First-principles data

Crystal; Space group; System; Theory; Remark; Result; experiment
potassium copper selenide KCuSe; Pnma; -; r2SCAN+rVV10; -; "D_calc 4.01 g/cm3; cohesive energy per atom 3.36 eV/atom"; -
Ta2Os5GeB2; P4/mbm; -; r2SCAN; -; "D_calc 17.99 g/cm3; energy relative to competing phases -20 meV atom⁻¹; cohesive energy per atom 7.67 eV/atom; electronic DOS g(EF) 0.32 per eV per atom"; -
cesium indium bromide CsInBr3; P21/c; -; HSE06+D3; -; net spin moment 0.00 μB/atom; -
GeSi; R-3m; -; HSE06; -; calculated band gap Eg 0.84 eV; Si0.5Ge0.5 (alloy, amorphous): optical gap = 1.45 eV (film, hydrogenated a-Si,Ge:H, about 50 at.% Ge, glow discharge, Tauc plot)
Ir2HgAl3 intermetallic; P4/nmm; -; r2SCAN; the magnetic order is undecided; "maximum on-site magnetic moment 0.20 μ_B; magnetic polarization J 0.03 T; magnitude of the spin polarisation P at the Fermi energy 2 %; energy of the lowest non-ferromagnetic order relative to the ferromagnetic state 0.0 meV per magnetic atom"; -
In2AsP; Pna21; -; r2SCAN; -; volume 27.0 Å^3/atom; -
lutetium iron cobalt boride Lu2FeCo5B2; P4/mbm; -; r2SCAN; -; net spin moment 0.50 μB/atom; -
Rb2WSb6O18(IO3)2; P-3m1; -; HSE06+D3; -; E_f -1.29 eV/atom; -
TlAsF6; R-3; -; r2SCAN; -; "self-trapped hole level depth 3.08 eV; self-trapping energy EST of a hole 1.27 eV; hole polaron hopping barrier 0.42 eV"; -
Th2Ru2In intermetallic; Cmmm; -; PBEsol; -; calculated band gap Eg 0.00 eV; -
Co2Ge3SbO12; P21; (10-1) surface; r2SCAN+U; -; anion-site hydrogen adsorption energy ΔE_ads -2.58 eV; -
Ba3PO2N2H (1 1 0) surface; P21/c; -; r2SCAN; about 0.7 eV less on a face of like energy; "E_vac − E_CBM (semilocal DFT) -0.28 eV; ionization potential (semilocal DFT) 2.63 eV"; -